First-principles data

At the DFT (PBEsol) level, MgCdSnS3 (P3m1) shows an average volume per atom of 20.4 Å3/atom.
According to DFT (r2SCAN), Cs2AsBr5 (I4mm) has a cell parameter a of 8.080 Å, a cell parameter along the c axis of 9.875 Å, a mass density of 3.813 g/cm³, a mean nearest-neighbor separation of 2.871 Å and an average distance between Cs and its 10 nearest neighbours of 3.833 Å.